DFT results

When neutral Va_{Sc} in AlScN2 [C2/m] (relative to the pure elements, supercell of 32 atoms) is calculated with PET-OMat-S (machine-learned potential), the ΔEf is 8.69 eV.